{"formula": "wurtzite GaN", "sg": "P63mc", "case": "P on N's site, charge +1, spin 1/2, about C1 symmetry, nucleus: Ga with 3 N at 1.92 to 1.93 Å and 1 P at 2.23 Å, 2.23 Å from the atom with the most spin", "xc": "r2SCAN on HSE06 geometries", "remark": "the isotropic part lacks core polarization; in a test radical the isotropic part was over 25% off the all-electron value", "A_iso(⁶⁹Ga) [MHz]": -45.3, "b(⁶⁹Ga) (axial hf term, A∥ = a + 2b) [MHz]": 1.34}
{"formula": "β-gallium sesquioxide", "case": "Mn_Ga, charge +1, spin 3/2, on the Ga site with 6 O at a mean 2.00 Å, about Cs symmetry, nucleus: Ga with 6 O at 1.92 to 2.13 Å, 3.1 Å from the atom with the most spin, mean of 2 alike", "xc": "r2SCAN on HSE06 geometries", "remark": "the isotropic part lacks core polarization; in a test radical the isotropic part was over 25% off the all-electron value", "A_iso(⁶⁹Ga) [MHz]": 12.7, "b(⁶⁹Ga) (axial hf term, A∥ = a + 2b) [MHz]": 1.00}
{"formula": "indium gallium zinc oxide (InGaZnO4)", "sg": "P2/m", "case": "Fe_Ga, Ga and Zn ordered in rows, charge +1, spin 2, about Cs symmetry, nucleus: Ga with 5 O at 1.87 to 2.15 Å, 3.32 Å from the atom with the most spin, mean of 2 alike", "xc": "PBEsol on HSE06 geometries", "remark": "the isotropic part lacks core polarization", "A_iso(⁶⁹Ga) [MHz]": 11.9, "b(⁶⁹Ga) (axial hf term, A∥ = a + 2b) [MHz]": 1.05}